DFT results

crystal  space group  functional  result
CuH₃Li₂  C2/c, #15  r2SCAN  mean electron mass 0.31 electron masses
Ba₂BrHO  P3m1, #156  HSE06  calculated least direct gap 4.71 eV; calculated band gap with spin-orbit coupling 4.65 eV
InScSn₂  P4/mmm, #123  r2SCAN  mean Bader charge (Sc) 1.42 e; mean Bader charge (In) -0.02 e; mean Bader charge (Sn) -0.70 e
CrLa₂O₅  Pnma, #62  r2SCAN+U  log moment slope with log volume 0.26; hydrostatic bulk modulus 114 GPa
Zr5Zn4In  P4/mmm  r2SCAN  energy of formation -0.32 eV per atom
perovskite GaO₃Y  -  r2SCAN  electron density of states mass 0.48 m_e; effective density of conduction states at 300 K 8.2e+18 per cm³; distance to the next conduction band 1.67 eV; hole mass 3.8 m_e; hole density of states mass 4.8 m_e; effective density of valence states at 300 K 2.7e+20 per cm³
Li2CeAcSe4  P2/m  r2SCAN+rVV10  mean Bader charge (Li) 0.91 e; mean Bader charge (Ce) 1.80 e; mean Bader charge (Ac) 1.97 e; mean Bader charge (Se) -1.40 e
Al₆B₂FeMgO₁₈Si₂  Pmc2₁, #26  r2SCAN+U  mean electron mass 1.00 electron masses